Computed values

## H-terminated Si(110), cell's unreacted Si-H bonds (9, held in place) around the step H* + H* → H2(g) (at two bonded surface atoms (Ge-H and Ge-H)), simulation cell of 1.3 nm²
PBEsol Born charges results
remark: not checked against measurements; rough, from few k-points
total stretching-mode intensity I$_{IR}$ before the reaction step (surface-normal field): 69 km/mol

## Ge(100)-(2×1), with one OH and one H on each dimer, and every OH on the same side of the row, cell's unreacted O-H bonds (2, held in place) around the step O-H* + Hf(NMe2)4 → O-Hf(NMe2)3* + HNMe2, 1.3 nm² cell
PBEsol Born charges results
remark: not checked against measurements; the product may have lower forms; rough, from few k-points
ΣI_IR of their stretches (after the step, E ∥ surface normal): 14 km/mol